Computed values

formula & space group & case & method & remark & result \\
\hline
tetragonal Cr8Rh & I4/mmm & - & HSE06 & - & density of states within about 0.4 eV of the Fermi level 0.606 states/eV per atom \\
SrLaSi4 & I-4m2 & neutral Sr vacancy, 30-atom cell, from the pure elements & MACE-MPA-0 (machine-learned potential) & - & formation energy 2.7 eV \\
monoclinic Hg3SeTe2 & Cm & - & mBEEF & - & volume 33 Å³ per atom \\
tetragonal RhCo3 & P4/mmm & - & N12 & - & density of states within about 0.2 eV of the Fermi level 1.421 states/eV per atom; mean Fermi velocity 2.723 10⁵ m/s; spin polarisation near the Fermi level -37.13 %; largest spin moment on one atom 1.632 μB \\
Pb3Se2Te & P-3m1 & (11-20) surface, 4.4 Å film & r²SCAN+rVV10 & doubtful: it includes the strain energy of another functional's geometry & surface energy 0.3 J/m² \\
hexagonal titanium monosulfide & P63/mmc & Se at the S position, 4.17% Se & r2SCAN & - & lattice constant a 3.275 Å; lattice constant c 6.428 Å; mean distance from the doped site to its 6 nearest neighbours 2.550 Å; change in volume per atom 0.674 % \\
tetragonal WFe2Ni & I-4m2 & (100)-oriented surface, 5.4 Å film & r2SCAN & - & mean distance to the nearest neighbour 2.492 Å; distance between the film's outermost nuclei 3.837 Å; shortest distance between two atoms 2.428 Å \\
monoclinic disilicon carbide & P2/m & neutral C interstitial, 24-atom cell, Si-rich & PET-OMat-S (machine-learned potential) & - & formation energy 1.6 eV \\
Ag3CuAl2 & P3m1 & Ga substituting for Al (site 2 of 2), 1 in 8 & OFR2 & doubtful: it includes the strain energy of another functional's geometry & substitution energy 0.1 eV \\
tetragonal Ta8Nb2MoW & I4/mmm & - & PBEsol & - & volume 17 Å³ per atom \\
Zr2Cu2Si2AsP & P4mm & neutral Cu interstitial, 32-atom cell, from the pure elements & r²SCAN+SOC & doubtful: it includes the strain energy of another functional's geometry & formation energy 1.3 eV \\
MgRuIrSn & F-43m & neutral Ru-on-Mg antisite, 32-atom cell, from the pure elements & MS1 & doubtful: it includes the strain energy of another functional's geometry & formation energy 2.0 eV \\
Ti2RuNiGe2 & Pmn21 & - & PBEsol & - & formation energy -0.7 eV per atom \\
rhombohedral NaTl2BiI6 & R3 & Pb at the Tl position (site 1 of 2), 25% Pb & rSCAN & - & net spin moment of the cell 1 μB; largest spin moment on one atom 0.245 μB \\
YbNi2Si2 & I4/mmm & (100) surface, 3.9 Å film & HSE06 & - & theoretical band gap 0.0 eV \\
Au & Im-3m & Rh substituting for Au, 1 in 32 & r²SCAN+SOC & - & substitution energy 0.5 eV \\